Simulation summary

Calculations on BiNbO4 (I-4m2) (at 20 GPa) with PBE yield a change in volume of -10.59 %.